DFT results

compound & space group & system & functional & remark & result \\
\hline
the gas-phase reaction HfCpCl3 + Si(OH)(OSiH3)3 → Hf(OSi(OSiH3)3)Cl3 + CpH & - & second reactant: a molecular model of a lone silanol; surface modeled: silica & ωB97X-D3(BJ) & - & first reactant's reacting Hf–C bond length 2.47 Å; Hf-C Mayer BO (reacting bond, reactant 1) 1.82; atomic charge of Hf in the first reactant from Hirshfeld population analysis 0.56 e; d(H–O) of the reacting bond in the second reactant 0.96 Å; BO_Mayer(H–O) of the reacting bond in reactant 2 0.93 \\
HCl-induced splitting of the Si–N bond in a water-solvated silicon nitride cluster (Si(NH$_2$)$_2$(OH)-NHSiH$_3$) & - & 3 further explicit waters, etchant at 1 mol/L, its parts already together, associative path & r²SCAN-D4/SMD//B3LYP-D4 & this method missed its lab check; probably overstates the barrier, as another protonated group would leave first; ωB97M-V's Si-N barriers are far below those from measured etch rates & effective activation Gibbs energy at 25 °C (maximum rise above the lowest preceding minimum, reactants included) 108.0 kJ/mol; decadic logarithm of the Eyring–Polanyi rate per bond in s⁻¹ at 25 °C with the pre-formed etchant complex at 1 mol dm⁻³ -6.1 \\
alumina (Al$_2$O$_3$) & R$\bar{3}$c, #167 & corundum-type structure, in biaxial tension in (11-20), equal strains in the plane, free along its normal & r²SCAN & past the first instability in r2SCAN & stored elastic energy when biaxially strained by 10% 218.7 meV atom⁻¹; stored elastic energy when biaxially strained by 12% 292.2 meV atom⁻¹; stored elastic energy when biaxially strained by 14% 365.9 meV atom⁻¹; stored elastic energy when biaxially strained by 16% 436.6 meV atom⁻¹ \\
Pca2₁ ZrO$_2$ with 6.25% La on cation sites, compensated by vacancies on 1.56% of O sites & - & (111) film at -2% biaxial strain, one quasi-random Zr30La2O63 cell & HSE06 on r²SCAN+rVV10 geometries & not checked against measurements & calculated band gap (counting any defect levels) 5.07 eV \\
NiCl$_2$ (10$\bar{1}$4) & - & reaction Ni* + NMe3(g) → Ni(NMe3)* at a top Ni atom (originally bonded to 5 Cl), 1.44 nm² cell & ωB97M-V//r²SCAN+rVV10 & not checked against measurements & ligand-uptake reaction energy -1.33 eV \\
Ta & Im-3m & free-standing 3.04 nm thick (110) film, 13 atomic layers, 300 K, current along [001] & RPBE on rescaled r²SCAN geometries & not checked against measurements; a lower magnetic state may have been missed & width-normalized ballistic conductance at ΔE$_F$ = -0.2 eV 70.6 G₀/nm; width-normalized ballistic conductance at ΔE$_F$ = -0.1 eV 67.7 G₀/nm; width-normalized ballistic conductance at ΔE$_F$ = +0.1 eV 61.2 G₀/nm; width-normalized ballistic conductance at ΔE$_F$ = +0.2 eV 57.2 G₀/nm \\
Co & P63/mmc & free-standing 0.64 nm thick (10-10) film, 6 atomic layers, both faces Co-terminated and cut 0.71 Å above the next layer & RPBE on rescaled PBEsol geometries & not checked against measurements & energy per atom relative to the bulk crystal at 0 K 0.427 eV atom⁻¹; excess energy normalized by the nominal surface area at 0 K 2.01 J/m2 \\
isolated system of one neutral nickel atom and one neutral mercury atom & - & lowest electronic state found, relative to the separate atoms & scalar-relativistic MP2 & not checked against measurements; far from CCSD(T), as second order isn't enough & V(r = 2.2 Å) -1.180 eV \\
substitutional Mo on one Si site 1.9 Å below the Si-terminated NbSi$_2$(10$\bar{1}$2) surface & - & - & r²SCAN+rVV10 on rescaled rev-vdW-DF2 geometries & the same calculation in rev-vdW-DF2 missed its lab check on pure metals & substitutional formation energy E$_{form}$ (Mo supplied by solid molybdenum, Si removed to solid silicon) 1.80 eV; energy of segregation from the corresponding site 4.1 Å deep to this site (negative if favorable) -0.52 eV \\
bixbyite In2O3 & Ia-3 & Se on O's site & r²SCAN with HSE06 band edges & the host's gap may be too narrow & (2+/0) charge transition level above the VBM 1.65 eV; (2+/0) charge transition level below the CBM 0.95 eV \\
wurtzite AlN(0001) film sandwiched between Ti-terminated TiN(111) electrodes under short-circuit conditions & - & 10 cation planes thick, rock-salt TiN strained to fit the film, abrupt single-domain model, planes counted from the interface that the polarization points away from & r²SCAN+rVV10 & not checked against measurements & out-of-plane polar offset Δz(cation–anion) at cation plane 1 0.58 Å; out-of-plane polar offset Δz(cation–anion) at cation plane 2 0.59 Å; out-of-plane polar offset Δz(cation–anion) at cation plane 3 0.59 Å; out-of-plane polar offset Δz(cation–anion) at cation plane 4 0.59 Å; out-of-plane polar offset Δz(cation–anion) at cation plane 5 0.59 Å; out-of-plane polar offset Δz(cation–anion) at cation plane 6 0.59 Å \\
H/Si(001)-(2×1) with one subsurface P atom under the active site & - & reaction Si2H6(g) + H* → SiH3* + SiH4(g) (exchange with a surface group; the molecule's Si atom gives one of its own H atoms to the leaving group, and takes the surface's) at a surface Si atom, 2.36 nm² cell & transition-state theory on HSE06-D3(BJ)//r²SCAN+rVV10 & not checked against measurements; its electronic state is in doubt & base-10 logarithm of the per-site rate (s⁻¹, per free site) of barrier crossing from the gas at 1 Torr and 400 °C -8.4; base-10 logarithm of the per-site rate (s⁻¹, per free site) of barrier crossing from the gas at 1 Torr and 600 °C -5.9; base-10 logarithm of the per-site rate (s⁻¹, per free site) of barrier crossing from the gas at 1 Torr and 800 °C -4.2; base-10 logarithm of the per-site rate (s⁻¹, per free site) of barrier crossing from the gas at 1 Torr and 1000 °C -3.1; log k (base 10, s⁻¹) referenced to the adsorbed state, T = 400 °C -1.3; log k (base 10, s⁻¹) referenced to the adsorbed state, T = 600 °C 1.9 \\
gaseous SnH3(NCO) & - & name: trihydrido(isocyanato)tin & B2GP-PLYP-D3(BJ)//ωB97X-D3(BJ) & not checked against measurements & vertical ionization energy 10.68 eV; adiabatic ionization energy (AIE) 10.20 eV; adiabatic electron affinity 0.48 eV; vertical electron detachment energy of the anion 2.30 eV \\
AlN (wurtzite), Ca content 33.3% and Ta content 16.7% of cation sites & - & stress-free, one quasi-random Al24Ca16Ta8N48 cell, single domain & LDA & not checked against measurements & piezoelectric coefficient e$_{31}$ -0.42 C m⁻²; piezoelectric coefficient e$_{15}$ -0.26 C m⁻²; piezoelectric stress constant e$_{31}$,f of a clamped thin film -3.20 C m⁻² \\
gas-phase reaction GaMe2(CF3) → GaMe2 + CF3 & - & - & a collision-limit estimate on r²SCAN-D4//PBE0-D3(BJ) & not checked against measurements & maximum possible log10 k∞ at 200 °C, k∞ in s⁻¹ -14.7; maximum possible log10 k∞ at 300 °C, k∞ in s⁻¹ -9.0; maximum possible log10 k∞ at 400 °C, k∞ in s⁻¹ -5.0 \\
Br atom loss from gaseous CrOBr$_2$ to form CrOBr & - & - & r²SCAN-D4//ωB97X-D3(BJ) & not checked against measurements & bond cleavage energy at 0 K 3.27 eV \\